DFT results

At the r2SCAN level, the Σ3 (111)[1-10] symmetric tilt grain boundary in CsCl-type IrAl (pulled along its normal at 0 K with the lateral lattice held, 32-site bicrystal 4.2 Å across at its narrowest with boundaries 14 Å apart, 450 eV cutoff, strain counted from the clean bicrystal's length) shows a distance between the Al-Ir neighbours that the load stretches most (at 0% strain) of 2.97 Å and a maximum void radius (center to nearest nucleus) at 0% strain of 2.1 Å.